Calculated properties

formula  space group  system  theory  remark  result  measured
monoclinic Sn4Ge4SSe7  Pm  neutral tin vacancy defect (site 1 of 3), 32-atom cell  hybrid DFT (HSE06)  -  theoretical largest spacing between adjacent energy levels near the Fermi level 0.888 eV; theoretical energy separation between the highest filled and lowest empty states 0.000 eV  -
monoclinic intermetallic V4CuAgGa2  Pm  -  rev-vdW-DF2  doubtful: it includes the strain energy of another functional's geometry  alloy formation enthalpy from the P21/m parent compounds V2CuGa and V2AgGa 10.39 meV atom⁻¹  -
MnNiS4  -  As substituting for S (next to 1 Mn and 2 Ni) in a sheet, 1 in 24  r2SCAN+rVV10  doubtful: it includes the strain energy of another functional's geometry  substitutional energy 1.05 eV  -
trigonal Cs2CoS2F  P-3m1  -  DFT (r2SCAN)  -  lattice parameter a 3.675 Å; cell parameter along the c axis 11.34 Å  -
cubic barium lanthanum ruthenium sulfide Ba2LaRuS6  Fm-3m  -  SevenNet-l3i5 (machine-learned potential)  not the ground state  V/N 26.5 Å3/atom  -
monoclinic strontium indium bismuth arsenide Sr2In2Bi2As  C2/m  neutral arsenic vacancy defect, 28-atom cell, from the pure elements  PET-MAD-S 1.6 (machine-learned potential)  -  defect formation energy 1.88 eV  -
orthorhombic intermetallic LaCu4In  Cmmm  -  WC  -  theoretical band gap 0.00 eV  -
orthorhombic intermetallic Ta2Nb3Ru  Cmmm  -  DFT (r2SCAN)  -  V/N 17.2 Å3/atom  -
monoclinic intermetallic Sc2Ag3Ga2  C2/m  mercury atom occupying a gallium lattice site, 1 in 8  DFT (r2SCAN)  -  substitutional energy 0.85 eV  -
Ti4MoRu3  P4/mmm  -  v2-sregTM  -  density of states N(E) averaged over approximately EF ± 0.4 eV 0.574 states/eV per atom  -
Rh2Cu  P-3m1  -  DFT (r2SCAN)  -  lattice parameter a 2.665 Å; cell parameter along the c axis 6.407 Å  -
intermetallic ZrIn3  -  (100) thin film, about 11 Å thick, with Al for the outermost In  DFT-PBEsol  -  density of states N(E) averaged over approximately EF ± 0.2 eV 0.679 states/eV per atom  -
beta-Sr2SiO4  P21/c  -  optB86b-vdW  doubtful: it includes the strain energy of another functional's geometry  formation energy per atom -3.26 eV per atom  formation enthalpy -2329 kJ/mol (monoclinic)
trigonal intermetallic Ru9Ir7  P3m1  silver atom occupying a ruthenium lattice site (site 1 of 9), 11.1% Ag  r2SCAN+SOC  -  density of states N(E) averaged over approximately EF ± 0.4 eV 0.913 states/eV per atom  -
orthorhombic intermetallic La2YNi  Pnma  neutral nickel vacancy defect, 32-atom cell  hybrid DFT (HSE06)  -  theoretical energy separation between the highest filled and lowest empty states 0.000 eV  -
inverse Heusler Fe2CoAl  -  (110) surface plane, 6.0 Å film  PBEsol+SOC  -  workfunction 4.84 eV  -